Calculated properties

| Compound | Symmetry | Functional | Mean interband ε2 from 800 to 2500 nm |
|---|---|---|---|
| Ge3 Ir4 Nb1 Y2 | #115 | r2SCAN | 25 |
| Ru5InSi4 | P4/mmm | r2SCAN | 20 |
| Ir1 Si2 | #64 | r2SCAN | 18 |
| Au1 Bi1 La1 | #12 | r2SCAN+rVV10 | 23 |